Computed values

KAg2SbS4 (#121) by r²SCAN+rVV10 → mean Bader charge (K) 0.83 e, mean Bader charge (Ag) 0.44 e, mean Bader charge (Sb) 1.64 e, mean Bader charge (S) -0.84 e
Y2ScGa9 (#123) by r2SCAN → mean Bader charge (Y) 1.47 e, mean Bader charge (Sc) 1.42 e, mean Bader charge (Ga) -0.48 e
TlScGeI6 (P312) by r²SCAN+rVV10 → mean Bader charge (Tl) 0.62 e, mean Bader charge (Sc) 1.80 e, mean Bader charge (Ge) 0.78 e, mean Bader charge (I) -0.53 e
YSc3Mg2 (#123) by r2SCAN → mean Bader charge (Sc) 0.49 e, mean Bader charge (Mg) -0.89 e